Computed values

solid Hf(C5Me5)(BH4)3, hypothetical molecular crystal, P-1, primitive cell containing 2 f.u., structure prototype: the Zr analog | rev-vdW-DF2 | d_avg(Hf–C): 2.492 Å | d_avg(Hf–B): 2.336 Å | min. intermol. B-H dist.: 2.87 Å | nearest H–H distance between neighbouring molecules: 2.17 Å | min. intermol. C-H dist.: 2.90 Å